## clean In₀.₅Ga₀.₅As(110) surface, recoil ejection of As from the surface, surface-normal outward recoil, E_r = 7.593 eV, As with 2 As-Ga / 1 As-In bonds to the surface, 0.18 Å below the topmost atom, lateral cell 1.46 nm², 0 K, one trajectory
r²SCAN molecular dynamics results
maximum force opposing ejection of the As atom: 3.39 eV/Å
outward z-displacement of As at max. force: 1.38 Å
trajectory angle to the surface normal upon detachment of the arsenic: 44 degrees
surface-parallel component of the As kinetic energy at escape: 0.52 eV
slab KE as As clears the surface: 0.59 eV
Δr_max of the slab atoms as the ejected As comes clear: 1.16 Å